Computed values

TiPd6Tl [#123] by DFT (r2SCAN) => formation enthalpy -0.48 eV atom⁻¹
CaHo2S4 [#62] by DFT (r2SCAN) => formation enthalpy -2.43 eV atom⁻¹